Computed values

Q: What does r2SCAN+rVV10 give for chromium selenide bromide (CrSeBr) (space group P3m1)?
A: The effective mass of conduction electrons within the a–b plane is 0.86 m_e and the conduction-band effective mass along c is 1.2 m_e.